Simulation summary

## clean (-111) face of ZrO<sub>2</sub> in the monoclinic phase, surface Zr atom (bonded to 6 O and H; 1.4 Å below the adsorbate-free surface's top heavy atom; one of 3 alike) beside intact adsorbed Si2H6, adsorption density 0.75 nm⁻²
r2SCAN ΔSCF on r2SCAN+rVV10 geometries results
remark: its lab check passed, but had no case like this; its calibration, in a metal, may not carry over; at best metastable, as a reacted form is lower; less sure, as electrons probably drifted into a level that the hole pulls down; less sure for a transition metal in a compound
Zr 3d5/2 binding energy (referenced to the vacuum level of the adsorbate-free surface, calibrated to one measured line): 186.64 eV